First-principles data

W3TaGeSi7 (P4mm, tetragonal) | PET-MAD-S 1.6 (machine-learned potential) | E_form -0.28 eV atom⁻¹
Ga4In2N2Sb3As (P1, triclinic) | DFT (r2SCAN) | E_form -0.16 eV atom⁻¹
TaWAs2 (Imm2, orthorhombic) | DFT (r2SCAN) | E_form -0.25 eV atom⁻¹
ScSb3Se2Te4 (R3m, rhombohedral) | r²SCAN+SOC (remark: doubtful: it includes the strain energy of another functional's geometry) | E_form -0.52 eV atom⁻¹
Hf3S4Te2 (P3m1) | DFT (LDA) (remark: doubtful: it includes the strain energy of another functional's geometry) | E_form -1.38 eV atom⁻¹
bismuth niobate (BiNbO4) (Pbcn, orthorhombic) | DFT-PBEsol | E_form -2.17 eV atom⁻¹
NbPt (P4/mmm, tetragonal) | hybrid DFT (HSE06) (remark: doubtful: it includes the strain energy of another functional's geometry) | E_form -0.79 eV atom⁻¹
PbCd2SeTe2 (Cm, monoclinic) | DFT (LDA) | E_form -0.29 eV atom⁻¹